{"compound": "C", "space_group": "Fd-3m", "system": "B on C's site", "method": "HSE06 hybrid DFT", "remark": "not checked against measurements", "maximum stable charge state [e]": 0.00, "lowest stable defect charge state [e]": -1}
{"compound": "bare NiAl(110)", "system": "O atom (bonded to H and C, and to Al of the surface) of intact adsorbed CF3COOH, coverage 1.08 per nm²", "method": "PBEsol ΔSCF on r²SCAN+rVV10 geometries", "remark": "not checked against measurements", "O 1s BE shift (adsorbate-free surface WF added, ref. O bound to H and C in CF₃COOH gas) [eV]": -3.51}
{"compound": "Si₂Ti", "space_group": "Cmcm, no. 63", "system": "vacancy on the Si sublattice (V_Si), Si site, Wyckoff 4c, nearest neighbor Si, d_NN = 2.51 Å", "method": "PBEsol + defect scattering theory", "remark": "not checked against measurements", "isotropic average of the dilute-limit defect resistivity per at.% [μΩ cm per at.%]": 39.1}
{"compound": "bare Cu(100)", "system": "ordered monolayer of the phosphonic acid C10H6F17O3P (R-PO(OH)2 → RPO3* + H2, R = 1H,1H,2H,2H-perfluorodecyl), 2.25 molecules per nm², 1 per cell", "method": "optB88-vdW on rev-vdW-DF2 geometries", "remark": "not checked against measurements", "ΔE_rxn per molecule (vs uncoated surface + gas, negative if favourable) [eV]": -2.39}
{"compound": "(11-20)-cut slab of B4 (wurtzite, P63mc) ZnO with 10 cationic layers and vacuum on both sides", "system": "surface loading of 3 HF for every 29 Å² of each face", "method": "one-shot HSE06 on r²SCAN+rVV10 orbitals and geometries", "remark": "not checked against measurements; sensitive to the arrangement of H", "Δ(E_vac − E_VBM) relative to the bare film (bulk VBM, mean of the two faces) [eV]": 0.56}
{"compound": "MoO₂(NH₃)Cl₂(ad) → MoO₂(NH₂)Cl₂(ad) + H(ad) on β-Mo₂N(001) (Mo/N-terminated)", "method": "r²SCAN+rVV10//rev-vdW-DF2", "remark": "this method puts whole depositions too far uphill", "reaction energy for separately adsorbed reactants and products [eV]": 0.34}
{"compound": "dehydrated surface of amorphous SiO₂ bearing strained, exposed Si centers and 1.4 free OH groups per square nanometer", "system": "HfCl4 adsorbed on a full inhibitor layer of aniline (bound by aniline → C6H6N* + H*; 1.4 per nm²), less one molecule per cell,, simulation cell cross-section 1.45 nm²", "method": "transition-state theory on optB88-vdW//r²SCAN+rVV10", "remark": "not checked against measurements; one patch of a glass that a learned potential made; the slab has a lower form; with estimated vibrations", "Arrhenius E_a for molecular desorption at 250 °C [eV]": 1.29, "log10[k_des,mol (s⁻¹)] at 150 °C": 2.1, "log10[k_des,mol (s⁻¹)] at 250 °C": 5.1, "log10[k_des,mol (s⁻¹)] at 350 °C": 7.1}
{"compound": "oxygen at the coincidence-lattice interface between the (001) faces of Mo and TiN", "system": "1 solute per 0.79 nm², 8:9 surface unit cell match, twist angle 45°, TiN strain -0.7% and -0.7%", "method": "DFT (PBEsol)", "remark": "the same calculation in r2SCAN missed its lab check; an idealized interface, with no sites tried inside the TiN", "Rice-Wang ΔW_sep per solute, solute retained on the cleaved Mo surface (< 0 embrittling) [eV]": -1.79}
{"compound": "breaking of the Si-O bond in a cluster model of SiO₂, Si(OH)F₂-OSiH₃, on reaction with HCl in the aqueous phase", "system": "associative mechanism, 3 additional explicit waters, preformed etchant complex at 1 mol/L", "method": "DLPNO-CCSD(T)/CBS//B3LYP-D4 plus ωB97M-V/SMD solvation", "remark": "this method missed its lab check", "G_rel of the reactant complex (RC) at 25 °C, with the infinitely separated reactants set to zero [kJ mol⁻¹]": 19.4, "ΔG of TS1 for Si-Cl bond formation at 25 °C with respect to the separate reactants [kJ mol⁻¹]": 56.2, "Gibbs free energy of the intermediate (adduct) relative to the separated reactants at 25 °C [kJ mol⁻¹]": 54.3, "Gibbs free energy of TS2 (Si–O bond cleavage with H transfer) relative to the separated reactants at 25 °C [kJ mol⁻¹]": 84.5, "product-complex free energy at 25 °C, referenced to the free reactants [kJ mol⁻¹]": 61.1}
{"compound": "ZrCp(NMe2)3 adsorbed on bare AlN(10-10)", "system": "coverage 0.59 per nm², intact", "method": "r²SCAN+rVV10", "remark": "partly dissociated, with a bond stretched by over 18%; at best metastable, as a reacted form is lower in r2SCAN+rVV10", "E_def(surface) [eV]": 0.96, "molecular deformation energy on adsorption [eV]": 3.61, "interaction energy (E_int) of the distorted fragments, adsorbate and surface [eV]": -8.97, "non-local van der Waals contribution to the adsorption energy [eV]": -1.02}
{"compound": "Si + Sn system (two neutral atoms in free space)", "system": "lowest-energy state found, zero impact parameter, as a function of c.m. collision energy", "method": "scalar-relativistic Hartree-Fock", "remark": "not checked against measurements", "r_min at 1 eV [Å]": 2.000, "r_min at 3 eV [Å]": 1.868, "r_min at 10 eV [Å]": 1.616, "r_min at 30 eV [Å]": 1.332, "r_min at 100 eV [Å]": 1.029, "r_min at 300 eV [Å]": 0.794}
{"compound": "detachment of PF₃ from surface-bound Rh(PF₃), with both PF₃ and Rh staying adsorbed, on Rh(211)", "method": "RPBE//rev-vdW-DF2", "remark": "no saddle, as the path falls straight to the products", "barrier along the proposed path, relative to the adsorbed reactant [eV]": 0.15}
{"compound": "melt-quenched amorphous InGaZnO₄ (quench rate 270 K/ps)", "system": "Ga atom (with a share of the trapped electrons; neighbours O at 1.89, 1.92, 2.09 and 2.28 Å; nearest metal In at 3.01 Å; 1.72 Å from the defect) at an O vacancy (charge 0; the missing O was bonded to 2 In and 1 Ga; nearest metals Ga at 1.7 Å, In at 2.0 Å, In at 2.5 Å, Zn at 2.9 Å and In at 3.0 Å)", "method": "HSE06 on r²SCAN geometries", "remark": "such values missed their lab check; a learned potential made the glass", "C_Q(⁷¹Ga) [MHz]": 17.5, "electric field gradient asymmetry parameter": 0.44}
{"compound": "H-terminated Ge(111)", "system": "neutral Si atom on Ge's site, periodic surface cell, 1.25 nm²", "method": "RPBE//r²SCAN+rVV10", "remark": "r2SCAN+rVV10 missed its lab check", "segregation energy from the eighth atomic layer to the top atomic layer (negative if favourable) [eV]": -0.15, "segregation energy from the eighth atomic layer to the second atomic layer (negative if favourable) [eV]": -0.02, "segregation energy from the eighth atomic layer to the third atomic layer (negative if favourable) [eV]": -0.01, "segregation energy from the eighth atomic layer to the fourth atomic layer (negative if favourable) [eV]": 0.00}
{"compound": "AlHf", "space_group": "Cmcm, no. 63", "system": "Cl at an interstitial site (Clᵢ)", "method": "r2SCAN meta-GGA", "remark": "not checked against measurements", "relative formation energy of Cl (most stable site = 0) under extreme Hf-rich conditions, at which a native defect forms at no energy cost [eV]": 1.54, "relative formation energy of Cl (most stable site = 0) under extreme Al-rich conditions, at which a native defect forms at no energy cost [eV]": 0.21, "relative formation energy of Cl (most stable site = 0) at chemical potentials midway between the two limits [eV]": 0.87}
{"compound": "the gas-phase dissociative ionization e⁻ + SnCl4(NMe3) → SnCl4⁺ + NMe3 + 2 e⁻", "method": "ωB97M-V//ωB97X-D3(BJ)", "remark": "not checked against measurements", "minimum energy thermochemically required for the reaction at 0 K [eV]": 12.07}
{"compound": "macedonite (O₃PbTi)", "system": "Zr-on-Pb substitution (Zr_Pb)", "method": "r²SCAN with HSE06 band edges + a polaron self-interaction correction", "remark": "less sure for a partly filled d or f shell; the host's gap is unsure", "transition level ε(2+/+) measured from the VBM [eV]": 2.80, "transition level ε(2+/+) measured down from the CBM [eV]": 0.26}
{"compound": "a shorted capacitor of wurtzite ZnO (0001) between Ta-ended TaN(111) electrodes", "system": "8 cation planes thick, rock-salt TaN strained to fit the film, single domain", "method": "PBEsol on r²SCAN+rVV10 geometries", "remark": "not checked against measurements; an interface reacted; sensitive to the k-mesh; carriers spilled into the film in r2SCAN+rVV10, so barriers and fields reflect a pinned band edge, not the interface", "electric field across the film thickness (negative when opposing the polarisation) [MV/cm]": -0.1}
{"compound": "O adsorbed on clean Ru(0001), coverage 15.9 nm⁻²", "system": "reaction O(g) → O(surface), 0.76 nm^2 surface supercell", "method": "rev-vdW-DF2//r²SCAN+rVV10", "remark": "r2SCAN+rVV10 missed its lab check", "coverage-averaged reaction energy, 0 → this coverage [eV]": -5.40}
{"compound": "Cu2Cd Laves phase", "space_group": "P63/mmc", "method": "r²SCAN+SOC + Boltzmann transport", "remark": "the same calculation in r2SCAN missed its lab check", "electrical resistivity due to phonon scattering at 673 K, current along a [uOhm cm]": 15.1, "phonon-limited electrical resistivity along c at 673 K [uOhm cm]": 19.6, "ρ_ph,avg at 673 K (average over directions) [uOhm cm]": 16.4}
{"compound": "gaseous Ta(SiH3)F4", "system": "name: tetrafluoro(silyl)tantalum", "method": "ωB97X-D3(BJ)", "Ta–Si separation [Å]": 2.619, "shortest Ta–F bond length (central atom to ligand) [Å]": 1.856, "longest center-to-ligand Ta–F distance [Å]": 1.878, "smallest F–Ta–F bond angle [degrees]": 92, "∠(F–Ta–F)_max [degrees]": 170, "F-Ta-Si bond angle (min.) [degrees]": 83}
{"compound": "a-SiCN:H with 21 at.% H (modeled as Si₄₆N₃₂C₂₆H₂₈)", "system": "one triplet O2 molecule", "method": "rev-vdW-DF2 on r²SCAN+rVV10 geometries", "remark": "not checked against measurements; the glass is a bond-switching model; the search can miss sites where the gas takes an electron or reacts; for the intact gas, which may also react with the glass; may be too low, as a cell with no path isn't counted; in some cells another electronic state may be lower", "median percolation barrier for permeation through 3 glass cells, each measured from the free gas [eV]": 1.16, "median percolation barrier for diffusion through 3 glass cells, each measured from its deepest site [eV]": 1.47}
{"compound": "the reaction Ti(NH)F3* → TiF3* + NH* on N/Ti-terminated TiN(100)", "method": "RPBE//rev-vdW-DF2", "activation energy (E_a) relative to the adsorbed reactant state [eV]": 2.49}
{"compound": "Si", "system": "substitutional Pt (Pt_Si), total magnetic moment 1 μB for q = +1 and 0 μB for q = 0", "method": "HSE06 hybrid DFT", "remark": "the spin is unsure; the carrier changes its orbital on the way; such barriers missed their lab check, and real ones can be far lower", "hole capture barrier from Marcus theory (initial charge state 0) [eV]": 0.04}